Simulation summary

1. monoclinic CuMgS2 (C2/m, No. 12): PBEsol cell volume per atom 16.9 A^3/atom
2. tetragonal NiIr (P4/mmm, No. 123): rSCAN cell volume per atom 12.4 A^3/atom